Calculated properties

AlP (F-43m) with C on 6.25% of the Al sites (1.5×10²¹ cm⁻³), periodic array of neutral dopants, at the undoped r2SCAN lattice, no spin-orbit coupling by TASK on r2SCAN geometries (remark: not checked against measurements) -> share of the conduction band edge on C 5.5 %, spin splitting of the conduction band edge (minority minus majority) 0.101 eV
AlSb (F-43m) with C on 3.12% of the Al sites (5.4×10²⁰ cm⁻³), periodic array of neutral dopants, at the undoped r2SCAN+rVV10 lattice, no spin-orbit coupling by HSE06 on r2SCAN geometries (remark: not checked against measurements) -> share of the conduction band edge on C 3.6 %, spin splitting of the conduction band edge (minority minus majority) 0.046 eV